{"formula": "gaseous i-C3F7", "case": "name: heptafluoroisopropyl radical", "xc": "binary-encounter-Bethe (BEB) theory on Hartree-Fock orbitals with an ωB97M-V threshold", "remark": "not checked against measurements", "total electron-impact ionization cross section at 12 eV [Å²]": 0.0460, "total electron-impact ionization cross section at 15 eV [Å²]": 0.160, "total electron-impact ionization cross section at 20 eV [Å²]": 0.548, "total electron-impact ionization cross section at 30 eV [Å²]": 3.24, "total electron-impact ionization cross section at 50 eV [Å²]": 7.09, "total electron-impact ionization cross section at 70 eV [Å²]": 8.97}
{"formula": "gaseous AuCl2", "case": "name: gold dichloride", "xc": "binary-encounter-Bethe (BEB) theory on Hartree-Fock orbitals with an ωB97M-V threshold", "remark": "not checked against measurements; Hartree-Fock's electronic state may differ from DFT's", "total electron-impact ionization cross section at 12 eV [Å²]": 0.138, "total electron-impact ionization cross section at 15 eV [Å²]": 1.17, "total electron-impact ionization cross section at 20 eV [Å²]": 3.59, "total electron-impact ionization cross section at 30 eV [Å²]": 7.10, "total electron-impact ionization cross section at 50 eV [Å²]": 10.0, "total electron-impact ionization cross section at 70 eV [Å²]": 10.7}
{"formula": "gaseous EtOH", "case": "name: ethanol", "xc": "binary-encounter-Bethe (BEB) theory on Hartree-Fock orbitals with an ωB97M-V threshold", "remark": "not checked against measurements", "total electron-impact ionization cross section at 12 eV [Å²]": 0.122, "total electron-impact ionization cross section at 15 eV [Å²]": 0.547, "total electron-impact ionization cross section at 20 eV [Å²]": 1.96, "total electron-impact ionization cross section at 30 eV [Å²]": 4.37, "total electron-impact ionization cross section at 50 eV [Å²]": 6.59, "total electron-impact ionization cross section at 70 eV [Å²]": 7.22}
{"formula": "gaseous WF5(OtBu)", "case": "name: (tert-butoxo)pentafluorotungsten", "xc": "binary-encounter-Bethe (BEB) theory on Hartree-Fock orbitals with an ωB97M-V threshold", "remark": "not checked against measurements; Hartree-Fock's electronic state may differ from DFT's", "total electron-impact ionization cross section at 12 eV [Å²]": 0.0316, "total electron-impact ionization cross section at 15 eV [Å²]": 0.486, "total electron-impact ionization cross section at 20 eV [Å²]": 2.79, "total electron-impact ionization cross section at 30 eV [Å²]": 8.69, "total electron-impact ionization cross section at 50 eV [Å²]": 15.0, "total electron-impact ionization cross section at 70 eV [Å²]": 17.4}